V0.75Cr0.25B2 [P6/mmm], random alloy by r2SCAN => formation enthalpy -0.66 eV per atom
Cu2SiSe2.688S0.312 [Cc], random alloy by r2SCAN => formation enthalpy -0.37 eV per atom
CaAu0.75Cu0.25In2 [Cmcm], random alloy by r2SCAN => formation enthalpy -0.58 eV per atom
scandium selenide (Sc<sub>5</sub>Se<sub>6</sub>) [#12] by r2SCAN => formation enthalpy -1.94 eV per atom
Ni2GaO4 [Fd-3m] by r2SCAN => formation enthalpy -1.48 eV per atom
(Bi<sub>x</sub>As<sub>1−x</sub>)<sub>2</sub>Te<sub>3</sub> (x = 0.7335) [#166], random solid solution by r²SCAN+rVV10 => formation enthalpy -0.18 eV per atom
Gd1.75Bi0.25Sn2O7 [Fd-3m], random alloy by r2SCAN => formation enthalpy -2.65 eV per atom
NiAsO<sub>2</sub> [#13] by r2SCAN => formation enthalpy -0.94 eV per atom
TlSe-type In<sub>0.5</sub>Ga<sub>0.5</sub>Te by r²SCAN+rVV10 => formation enthalpy -0.35 eV per atom
ZnSn<sub>x</sub>Si<sub>1−x</sub>As<sub>2</sub> (x = 0.625) [#122], random solid solution by r²SCAN+rVV10 => formation enthalpy -0.24 eV per atom
Al<sub>x</sub>Mn<sub>1−x</sub>B<sub>2</sub> (x = 0.25) [#191], random solid solution by r2SCAN => formation enthalpy -0.23 eV per atom
chalcopyrite AgGaSe<sub>2</sub> by r2SCAN => formation enthalpy -0.54 eV per atom; vs measured: formation enthalpy -239.4 kJ/mol (298 K, EMF)
Hf<sub>x</sub>Mo<sub>1−x</sub>O<sub>2</sub> (x = 0.75) [#14], random solid solution by r2SCAN => formation enthalpy -3.32 eV per atom
MnTaS4 [P2/m] by r²SCAN+rVV10 => formation enthalpy -0.98 eV per atom
Ba6Mo3O14 [P3] by r²SCAN+U => formation enthalpy -2.67 eV per atom
Ti<sub>x</sub>Zr<sub>1−x</sub>B<sub>2</sub> (x = 0.75) [#191], random solid solution by r2SCAN => formation enthalpy -1.07 eV per atom